Computed values

Formula; Space group; System; Method; Remark; Quadrupole coupling eQVzz/h of ⁹⁹Tc [MHz]
4H-SiC; P6_3mc; technetium-for-silicon substitution (Tc_Si), 4H polytype, charge 0, spin 1/2, on the quasi-cubic site of Si, about C1 symmetry, nucleus: Tc with 4 C at 1.97 to 2.04 Å, part of the defect and with the most spin; DD-PBE0 on HSE06 geometries; not checked against measurements; -36.9